- gas-phase bond fission of SbOF yielding SbF + O: ωB97M-V//ωB97X-D3(BJ) (remark: not checked against measurements) bond cleavage energy at 0 K 4.59 eV
- amorphous phase of In-Ga-Zn-O with 1:1:4 cation stoichiometry, O atom (bonded to 1 Ga and 3 Zn; 2.89 Å from the defect) at interstitial H (charge -1; as a hydroxyl; nearest metals Zn at 2.4 Å, Zn at 2.6 Å, Zn at 2.6 Å, Ga at 2.7 Å and In at 2.7 Å): r2SCAN (remark: not checked against measurements; a learned potential made the glass; the structure isn't a minimum in HSE06; it may ionize in a larger cell; metals trap two of the electrons, and in HSE06 such forms are almost never as stable as charge +1; without the cell's charged background, about 0.2 eV higher per unit of positive charge; with the core hole its sign may differ) O 1s BE shift (initial state only) vs. mean O BE of the defect-free film 0.17 eV, initial-state contribution to the O 1s binding energy shift, referenced to the same atom with no defect present -0.24 eV